First-principles data

When a (10-10) thin film of MgSc$_2$SnO$_6$ (~9 Å thick, indexed on the ordered crystal's axes, outermost Sc replaced by In) is calculated with HISS, the valence band maximum below the vacuum level is 7.0 eV.

When tetragonal CuGa$_3$As$_2$Se$_2$ in P-4m2, #115 is calculated with DFT (r2SCAN), the calculated largest gap near E$_F$ is 0.310 eV and the calculated energy of the lowest unoccupied state relative to the highest occupied state is 0.310 eV.